[r²SCAN+U+rVV10] TlMnScBr₆ in P3̄1c: mean Bader charge (Tl) = 0.73 e, mean Bader charge (Mn) = 1.36 e, mean Bader charge (Sc) = 1.93 e, mean Bader charge (Br) = -0.67 e
[r2SCAN meta-GGA] La₄MgGa₃ in P4/mmm: mean Bader charge (La) = 1.09 e, mean Bader charge (Mg) = -0.14 e, mean Bader charge (Ga) = -1.40 e
[r2SCAN meta-GGA] La4Rh in Pm: mean Bader charge (La) = 0.49 e, mean Bader charge (Rh) = -1.95 e
[r²SCAN+U] Fe7Si4O16 in P21/c: mean Bader charge (Fe) = 1.64 e, mean Bader charge (Si) = 3.30 e, mean Bader charge (O) = -1.54 e
[r2SCAN meta-GGA] YZrZn₁₀ in Pmmm: mean Bader charge (Y) = 1.65 e, mean Bader charge (Zr) = 1.43 e, mean Bader charge (Zn) = -0.31 e
[r2SCAN meta-GGA] BaMg5 in F-43m: mean Bader charge (Ba) = 0.90 e, mean Bader charge (Mg) = -0.18 e
[r2SCAN meta-GGA] Ir₂In₂Ga in Ibam: mean Bader charge (Ir) = -1.00 e, mean Bader charge (In) = 0.70 e, mean Bader charge (Ga) = 0.61 e
[r2SCAN meta-GGA] dititanium carbide (Ti₂C) in Pbcn: mean Bader charge (Ti) = 1.18 e, mean Bader charge (C) = -2.37 e
[r2SCAN meta-GGA] MgIr₂In₂ in Immm: mean Bader charge (Mg) = 1.60 e, mean Bader charge (Ir) = -1.43 e, mean Bader charge (In) = 0.63 e
[r2SCAN meta-GGA] SrCu₄Zn₉ in I4/mcm: mean Bader charge (Sr) = 1.42 e, mean Bader charge (Cu) = -0.31 e, mean Bader charge (Zn) = -0.02 e
[r2SCAN meta-GGA] Ag3ClF5 in C2/m: mean Bader charge (Ag) = 1.19 e, mean Bader charge (Cl) = -0.34 e, mean Bader charge (F) = -0.65 e
[r²SCAN+rVV10] YCl₂F in Immm: mean Bader charge (Y) = 2.28 e, mean Bader charge (Cl) = -0.74 e, mean Bader charge (F) = -0.81 e
[r²SCAN+rVV10] Y₄OsBr₄ in C2/c: mean Bader charge (Y) = 1.64 e, mean Bader charge (Os) = -3.28 e, mean Bader charge (Br) = -0.81 e
[r2SCAN meta-GGA] CaMgPtIn in Cmc2₁: mean Bader charge (Ca) = 1.37 e, mean Bader charge (Mg) = 1.43 e, mean Bader charge (Pt) = -2.29 e, mean Bader charge (In) = -0.52 e
[r²SCAN+rVV10] KOsONBr5 in P-1: mean Bader charge (K) = 0.86 e, mean Bader charge (Os) = 1.38 e, mean Bader charge (O) = -0.34 e, mean Bader charge (N) = 0.16 e, mean Bader charge (Br) = -0.41 e
[r2SCAN meta-GGA] Ba₂Pt₆SiP in R3̄m: mean Bader charge (Ba) = 1.37 e, mean Bader charge (Pt) = -0.66 e, mean Bader charge (Si) = 1.23 e, mean Bader charge (P) = 0.00 e